DFT results

DFT (PBEsol) predicts that the band of the O-H stretch of weakly hydrogen-bonded OH bonded to Si (2 modes per cell) at the reacting site after the step O-H* + Si(nPr)Cl3 → O-Si(nPr)Cl2* + HCl on α-cristobalite SiO2(101) surface with 4.9 single silanol groups per nm² (computational cell 1.6 nm² in area) (remark: such values missed their lab check in r2SCAN+rVV10; the product may have lower forms) has a harmonic wavenumber (intensity-weighted mean) of 3569 cm-1. r2SCAN+rVV10 gives the band of the rock of CH3 bonded to Si (the highest in wavenumber of 3 such; 3 modes per cell) at the reacting site after the step O-H* + SiMe3(NMe2) → O-SiMe3* + HNMe2 on hydroxylated monoclinic HfO2(-111), with 2.3 terminal OH and 2.3 bridging OH per nm² (1.3 nm² cell) (remark: such values missed their lab check in r2SCAN+rVV10; the product may have lower forms) a harmonic wavenumber (intensity-weighted mean) of 846 cm-1 and a harmonic wavenumber with D in place of H of 735 cm-1. rev-vdW-DF2 predicts that the band of the umbrella of SiH3 bonded to Si (one mode per cell) at the reacting site after the step SiH4(g) → SiH3* + H* (at the two atoms of one dimer (bare Si and bare Si)) on Si(001)-2×1 surface without adsorbates (computational cell 2.4 nm² in area) (remark: the product may have lower forms) has a harmonic wavenumber of 835 cm-1. r2SCAN+rVV10 predicts that a loss peak (mostly the N-H stretch of weakly hydrogen-bonded NH bonded to two Si) in the infrared difference spectrum (after less before, reacting groups only, field normal to the surface, 20 cm-1 line width) of the step Mo(CO)6 → Mo(CO)5* + CO on β-Si3N4(0001) with 6.0 NH2 and 6.0 NH per nm² (1.5 nm² cell) (remark: such values missed their lab check in r2SCAN+rVV10; the product may have lower forms) has a harmonic wavenumber of 3394 cm-1. DFT (PBEsol) gives the band of the O-H stretch of weakly hydrogen-bonded OH bonded to two Al (the lower in wavenumber of 2 such; one mode per cell) at the reacting site after the step O-H* + MoOCl4 → O-MoOCl3* + HCl on hydroxylated (0001) surface of α-Al2O3 at a bridging OH coverage of 15.3 nm⁻² (computational cell 1.4 nm² in area) (remark: such values missed their lab check in r2SCAN+rVV10; the product may have lower forms) a harmonic wavenumber of 3379 cm-1.